Computed values

Formula  Symmetry  Case  Method  Remark  Result  expt.
SnTaS2  P63/mmc  -  r2SCAN meta-GGA  -  unit-cell edge length a 3.329 Å; length of lattice vector c 17.517 Å  a = 3.305, c = 17.434 Å (295 K)
interstitial N at the metastable form of the coincidence interface of Si-terminated NiSi2(111) with N-terminated TiN(111)  -  A = 0.88 nm² per solute, coincidence lattice of 7:12 surface meshes, azimuthal rotation 10.9°, TiN strained by -2.8% and -2.8%  RPBE  the same calculation in r2SCAN missed its lab check; an idealized interface, with no sites tried inside the TiN; the clean interface may be only metastable; the conductor would break within itself first; the fracture surfaces are metastable  free-surface minus interface segregation energy per solute atom (Rice-Wang, negative = embrittling), with the solute on the TiN fracture surface -0.13 eV  -
isolated slab with 2 metal-atom layers built from bulk antipolar Pbca ZrO2 in the (001) orientation  -  clean slab, indexed to a 10.1 × 5.3 × 5.1 Å bulk cell  r2SCAN+rVV10  not checked against measurements; the film left that phase as it relaxed, and what it became depends on the search  ⟨q_Bader⟩ of cations in cation layer 1 (surface layer = 1, average of both faces) 2.60 e  -
[RuO(HO2)(O2)(OH)(H2O)2] dissolved in water  -  octahedral, triplet, ligand bound by 2 O, protonated at O; ligand, in any protonation state: peroxide  ωB97M-V/SMD//B3LYP-D4 with 12 explicit outer waters  a ligand is largely a radical, so the oxidation state is only formal  total intrinsic atomic orbital (IAO) charge on the outer waters 0.16 e  -
a-In–Ga–Zn–O with cation ratio In:Ga:Zn = 2:2:1  -  Ga atom (bonded to 4 O at 1.82 to 1.88 Å) (the lower in coupling of 2 such), pristine, quenched model 8  LAK on r2SCAN geometries  such values missed their lab check; a learned potential made the glass  ⁷¹Ga C_Q 14.2 MHz  -
SiO2(101) (α-cristobalite) with a surface hydroxyl density of 4.9 nm⁻² in the form of single silanols  -  etch step (*O)2SiF2 + HF(g) + H2O(g) → (*O)SiF3 + *OH + H2O(g) (HF breaking the Si-O back bond, with H2O as the proton's relay; once the site has reacted with 1 HF), 1.63 nm² surface cell  rev-vdW-DF2//r2SCAN+rVV10  r2SCAN+rVV10 missed its lab check on barriers; the saddle may be that of another motion  E(TS) − E(adsorbed state) 0.90 eV; transition-state energy relative to the separated reactants -0.33 eV; activation energy of the reverse reaction, measured from the adsorbed products 0.57 eV; overall activation energy with desorption included, taken as the largest climb from any state to a later one 0.93 eV  -
amorphous AlN  -  one He atom, at one cell's lowest site, centred 2.09 Å from the nearest atom of the undisturbed glass, closest contact He to Al 2.13 Å  r2SCAN+rVV10  not checked against measurements; a learned potential made the glass  solution energy E_sol (gas-phase reference, negative = bound) 0.65 eV; E_sol(with ZPE) − E_sol(without ZPE) 0.07 eV  -
T-phase (P42/nmc) Hf0.5Zr0.5O2 (101) film with 6 layers of metal ions and vacuum on both sides  -  indexed on a 3.6 × 3.6 × 5.2 Å cell, Hf and Zr in alternate planes, bare, doped with 2 N for O and 1 O vacancy per 45 Å² cell, dopants in the outermost cation layer  PBEsol on r2SCAN+rVV10 geometries  not checked against measurements; the doped film is only metastable  energy to dissolve nitrogen, consuming NH3 and producing H2O 2.366 eV per N; doping-induced change in the vacuum level difference (dopant-side surface minus opposite surface) 0.18 eV  -
m-hafnium dioxide  -  defect pair of an Al substitutional on Hf and H at an interstitial site, total magnetic moment 1 μB for q = -1 and 0 μB for q = -2, metastable configuration at q = -1  r2SCAN meta-GGA  one charge is never the lowest (negative U); it has rearranged away from the named sites; such values missed their lab check  E(q = -1, Req of q = -2) − E(q = -1, Req of q = -1) 1.47 eV; E(q = -2, Req of q = -1) − E(q = -2, Req of q = -2) 1.87 eV  -
reaction Si(CH3)3(OSi(OH)3) + NH3 → Si(CH3)3(NH2) + Si(OH)4 in aqueous solution  -  undissociated species, c = 1 mol/L, pure H2O as implicit solvent only  DLPNO-CCSD(T)/CBS//B3LYP-D4 plus ωB97M-V/SMD solvation  checked against only a few measurements  G(products) − G(reactants) at 25 °C 57.8 kJ mol⁻¹  -
the aqueous reaction HOOCCOOH + Zn(OH)(OIn(OH)2(H2O))(H2O)2 → In(OH)2(OC(O)(C(O)(OH)))(H2O) + Zn(OH)2(H2O)2  -  undissociated molecules at 1 mol/L in pure water, no explicit solvent  LC-ωPBE-D3(BJ)/SMD//B3LYP-D4  checked against only a few measurements  G(products) − G(reactants) at 25 °C 19.9 kJ mol⁻¹  -
a-Al2O3 with a surface OH coverage of 7.2 per nm²  -  reaction O-[C3H7Cl2Si]* + MoO2Cl2 → O-MoOCl2(O[C3H7Cl2Si])* at a full inhibitor layer of trichloro(propyl)silane (bound by Si(nPr)Cl3 + H* → SiC3H7Cl2* + HCl; 2.7 per nm²), less one molecule per cell,, 1.11 nm² supercell  rev-vdW-DF2//r2SCAN+rVV10  not checked against measurements; from a constrained structure, not a true saddle; one patch of a glass that a learned potential made; the slab has a lower form  transition-state energy relative to the separated reactants 0.05 eV; surface reaction barrier starting from the adsorbed state 0.97 eV  -